First-principles data

| Crystal | Space group | Method | Remark | Result |
|---|---|---|---|---|
| CsHBr2 | R-3m | HSE | - | calculated band gap 5.3 eV |
| In4As2Se3 | Imm2 | r2SCANh | - | calculated least direct gap 1.01 eV; density 5.24 g/cm³ |
| Mg3Co(CN)3 | P6_3/m | r²SCAN | - | formation energy -0.2 eV/atom |
| LaNiCdH2 | P6_3/mmc | r²SCAN | - | formation energy -0.4 eV/atom |
| BaAg2MgV2O8 | P-3 | r²SCAN | or more | hole mass in the heaviest direction 50 mₑ |
| AgTaO3 | R-3c | r²SCAN | - | hole mass in the heaviest direction 3.82 mₑ; holes' distance to the next band at their edge 0.18 eV; electrons' least distance to the next band, among the states near their edge 1.11 eV; holes' least distance to the next band, among the states near their edge 0.00 eV; distance from the electrons' edge to the other spin's 0.00 eV; distance from the holes' edge to the other spin's 0.00 eV |
| HgTaWS4 | Amm2 | HSE06 with spin-orbit coupling | - | spin splitting at the conduction edge in HSE06 43 meV; band gap with spin-orbit coupling in HSE06 0.10 eV; spin splitting at the valence edge in HSE06 412 meV; excess of the least direct gap over the band gap with spin-orbit coupling in HSE06 0.18 eV; valley splitting of the valence edge in HSE06 412 meV |
| Y2Os2I | R-3m | r2SCAN+rVV10 | - | formation energy -0.6 eV/atom |